Simulation summary

LAK on r2SCAN geometries predicts that an O atom (bonded to 3 Ga; 3.64 Å from the defect) at an O vacancy holding one H (charge +1; as H on metal; the missing O was bonded to 3 Ga; nearest metals Ga at 1.9 Å, Ga at 2.2 Å, Ga at 2.6 Å, Ga at 2.7 Å and Ga at 2.9 Å) in amorphous Ga2O3 (remark: such values missed their lab check; a learned potential made the glass) has a quadrupole coupling C_Q of ¹⁷O of 4.49 MHz.
harmonic transition-state theory on rev-vdW-DF2 gives HCOOH* → HCOO* + H* on Ru(10-15) at a DMPD precoverage of 1.2 nm⁻² (1.69 nm² cell, dmpd: 2,4-dimethylpentadienyl) (remark: this method missed its lab check on clean surfaces' barriers; any barrier to entering the layer is left out) a log10 of the reaction probability per collision from the gas (300 °C, if the layer doesn't block it) of 0.0.
RPBE//r2SCAN+rVV10 gives the etch step (*O)2SiF2 + HF(g) + NH3(g) → (*O)SiF3 + *OH + NH3(g) (HF breaking the Si-O back bond, with NH3 as the proton's relay; once the site has reacted with 1 HF) on OH-terminated a-SiO2, 4.1 OH/nm² (site with one Si atom initially bonded to two F (1.57, 1.57 Å) and two O (1.61, 1.61 Å), 1.45 nm² surface cell) (remark: not checked against measurements; a proton is already shared or passed in the adsorbed state; one patch of a glass that a learned potential made; one site of one small amorphous model; the surface is metastable, as it has a lower form) a co-adsorption energy of both molecules before reaction (negative if bound) of -0.92 eV.
HSE06 predicts that the B_Al-Zr_Al associate in aluminum nitride (charge -1, spin 1, about Cs symmetry, nucleus: N with 1 B at 1.45 Å, 2 Al at 1.91 Å and 1 Zr at 2.13 Å, 2.13 Å from the atom with the most spin) (remark: sensitive to the k-mesh) has a principal ¹⁴N hyperfine value (smallest in size) of 8.30 MHz, a principal ¹⁴N hyperfine value (middle in size) of 8.48 MHz, a principal ¹⁴N hyperfine value (largest in size) of 12.1 MHz and a core-polarization part of the isotropic ¹⁴N hyperfine coupling of -0.53 MHz.
HSE06 predicts that a Ga dangling bond with three N back-bonds plus an added F atom near the interface between Si3N4 and the polar faces of Al0.25Ga0.75N (site in Al0.25Ga0.75N, distance to interface 1 = 0.6 Å, Al0.25Ga0.75N(0001) metal face next to Si3N4) (remark: one site in one model; a metastable level; the glass itself may hold the carrier; a lower structure may be missing; the passivant also bonds to other atoms; the carrier is trapped on other atoms nearby; this method missed its lab check) has a transition level above valence band of Al0.25Ga0.75N (+1/0) of 0.95 eV.
HSE06 gives the In_Hf-In_Hf associate in m-hafnium oxide (charge -1, spin 1/2, about C1 symmetry, nucleus: Hf with 7 O at 2.01 to 2.26 Å, 3.65 Å from the atom with the most spin) (remark: this charge is never the stable one; the isotropic part lacks core polarization) an isotropic ¹⁷⁷Hf hyperfine coupling a of -1.74 MHz and an axial ¹⁷⁷Hf hyperfine coupling b (A∥ = a + 2b) of 0.03 MHz.
harmonic transition-state theory on RPBE//rev-vdW-DF2 gives the elementary step TaCl5* → TaCl4* + Cl* on the Si termination of TaSi2(10-12) at 13.8 nm⁻² H precoverage (in-plane cell area 1.53 nm²) (remark: the surface itself rearranges; any barrier to entering the layer is left out; may be too fast, as any rise to the separated fragments isn't counted) a log10 of the reaction probability per collision from the gas (300 °C, if the layer doesn't block it) of -16.7.
r2SCAN predicts that an O atom (bonded to 1 In, 1 Ga and 2 Zn; 3.24 Å from the defect) at interstitial H (charge -1; as H on metal; nearest metals In at 1.8 Å, In at 1.9 Å, Zn at 3.0 Å, In at 3.2 Å and Ga at 3.2 Å) in amorphous phase of In-Ga-Zn-O with 3:2:1 cation stoichiometry (remark: such values missed their lab check; a learned potential made the glass; usually not the lowest form at this charge; includes a lasting rearrangement of the glass) has a quadrupole coupling C_Q of ¹⁷O of 2.27 MHz and a field-gradient asymmetry η of 0.39.
HSE06 predicts that the C_O-Ge_Al associate in α-alumina (space group R-3c) (charge +1, spin 1, about C1 symmetry, nucleus: O with 4 Al at 1.86 to 2.00 Å, 2.65 Å from the atom with the most spin) has a principal ¹⁷O hyperfine value (smallest in size) of -4.65 MHz, a principal ¹⁷O hyperfine value (middle in size) of -4.84 MHz, a principal ¹⁷O hyperfine value (largest in size) of -18.8 MHz and a core-polarization part of the isotropic ¹⁷O hyperfine coupling of 3.62 MHz.
LAK on r2SCAN geometries gives an H atom (neighbours Ga at 1.69 Å (which has 3 O), In at 1.87 Å (4 O); nearest O at 2.71 and 2.73 Å) at an O vacancy holding two H (charge +2; as one H on metal and a hydroxyl; the missing O was bonded to 2 In and 1 Ga; nearest metals Ga at 1.8 Å, In at 2.1 Å, In at 2.5 Å, Ga at 2.9 Å and Zn at 3.1 Å) in amorphous phase of In-Ga-Zn-O with 2:3:1 cation stoichiometry (remark: such values missed their lab check, which had only other elements; a learned potential made the glass) a quadrupole coupling C_Q of ²H of 0.087 MHz and a field-gradient asymmetry η of 0.07.
PBEsol predicts that the band of the bend of CH bonded to two C and Ru (the 5th highest in wavenumber of 5 such; 3 modes per cell) at the reacting site after the step Ru(EtCp)2 → C14H17Ru* + H* (Ru(EtCp)2 dissociates at a C-H bond of an ethyl's CH3) on Ir(111) with no preadsorbed species (in-plane cell area of 1.0 nm²) (remark: such values missed their lab check in r2SCAN+rVV10; the product may have lower forms) has a harmonic wavenumber (intensity-weighted mean) of 796 cm-1.
PBEsol on HSE06 geometries predicts that the Si_Y-V_Y associate in cubic yttrium oxide (charge -1, spin 1/2, on the Y site with 6 O at a mean 2.28 Å and the Y site with 6 O at a mean 2.28 Å, about C1 symmetry, nucleus: O with 4 Y at 2.21 to 2.33 Å, 2.78 Å from the atom with the most spin) (remark: this charge is never the stable one) has an isotropic ¹⁷O hyperfine coupling a of -9.27 MHz, an axial ¹⁷O hyperfine coupling b (A∥ = a + 2b) of -11.3 MHz, a quadrupole coupling eQVzz/h of ¹⁷O of 0.94 MHz and a net spin on the atom (in its Voronoi cell) of 0.070 electrons.
r2SCAN+rVV10 on rev-vdW-DF2 geometries predicts that an ordered monolayer of the carboxylic acid C11H5F17O2 (R-COOH → RCOO* + ½ H2, R = 1H,1H,2H,2H-perfluorodecyl) on bare (0001)-oriented titanium surface (areal density 3.37 nm⁻², 1-molecule supercell) (remark: this kind of calculation missed its lab check; r2SCAN+rVV10's magnetism here may be an artefact; such changes were mostly too negative; a carboxylate has bent over, and binds through its carbon too; without spin, though the layer may be magnetic) has a change in work function on coating of 0.04 eV.
DD-PBE0 on HSE06 geometries predicts that the point defect W_C in diamond (carbon) (charge -1, spin 1/2, about D2d symmetry, nucleus: C with 4 C at 1.50 to 1.56 Å, 2.6 Å from the atom with the most spin, mean of 8 alike) has an isotropic ¹³C hyperfine coupling a of 11.8 MHz, an axial ¹³C hyperfine coupling b (A∥ = a + 2b) of 1.27 MHz and a net spin on the atom (in its Voronoi cell) of 0.010 electrons.
r2SCAN predicts that O bound to the Si vacancy in nickel disilicide (space group Fm-3m) (1 Si and 2 Ni around the oxygen atom) (remark: not checked against measurements) has a binding energy of interstitial O to the vacancy (positive if they attract, without zero-point energy) of 0.24 eV and a binding energy of interstitial O to the vacancy (positive if they attract, with zero-point energy) of 0.26 eV.
harmonic transition-state theory on RPBE//rev-vdW-DF2 predicts that the reaction SiH4* → SiH3* + H* on Ru/Si-terminated CsCl-type RuSi(110) precovered with 14.4 Si per nm² (0.97 nm² cell) (remark: the surface itself rearranges) has a log10 of the forward rate constant in s⁻¹ (200 °C) of 1.2, a log10 of the forward rate constant in s⁻¹ (300 °C) of 3.0, a log10 of the forward rate constant in s⁻¹ (400 °C) of 4.2, a log10 of the backward rate constant in s⁻¹ (300 °C, per site at unit coverages) of -0.4 and a log10 of the reaction probability per collision from the gas (300 °C) of -11.9.